1. SnO2 (No. 164), two-dimensional (2D) nanosheet, number of layers: 1: HSE06@PBE calculated energy band gap 4.42 eV; vs lab value: SnO2 (P42/mnm): band gap = 3.6 eV (n-type)